| Crystal | Case | Theory | Remark | Result |
|---|---|---|---|---|
| the bcc Mo(110) / 7.5 N atoms per nm² / CsCl-type NiAl(110) junction | listed from the bottom up, matched at 9:6 surface cells, strained by up to 2.5%, each crystal's close-packed rows turned from the last one's by 16° | r²SCAN | this method missed its lab check; an idealized interface; the parted faces rebuild; a lower structure may exist | W_sep (weakest cleavage plane) 2.28 J/m² |
| the Σ9 (110) twist grain boundary in fcc Ir | - | r²SCAN | not checked against measurements; the cut leaves faces that lie above the crystal's plain ones | separation work 4.54 J/m² |